{"formula": "NbPtGa", "sg": "F-43m", "xc": "LDA (VWN)", "average electron effective mass [m_e]": 0.11}